DFT results

HSE gives Cu₃Hf₅In₃Pt₂Sn₂ (R3m, #160) a calculated least direct gap of 0.71 eV and a calculated band gap with spin-orbit coupling of 0.08 eV.
HSE gives Al₂I₃P (I-42d, #122) a calculated least direct gap of 2.85 eV.
HSE gives Al₃LiNaSbTe₄ (P1, #1) a calculated least direct gap of 2.73 eV and a calculated band gap with spin-orbit coupling of 2.53 eV.
HSE predicts that CaCl₄Cs₂ (Pnma, #62) has a calculated least direct gap of 6.07 eV.
Experiment gives O4SiZn2 (R-3) a band gap of 5.4 eV (willemite). HSE predicts that willemite (O₄SiZn₂) has a calculated least direct gap of 4.87 eV.
HSE predicts that 6H-BaTcO3 (P63/mmc) has a calculated least direct gap of 3.00 eV.
r²SCAN gives Ac₂FLa₆NO₁₀ (P2/m, #10) (NSP calculation) a calculated least direct gap of 2.82 eV.
HSE gives Al₂CaFLaO₅ (Pmma, #51) a calculated least direct gap of 5.69 eV and a calculated band gap with spin-orbit coupling of 5.67 eV.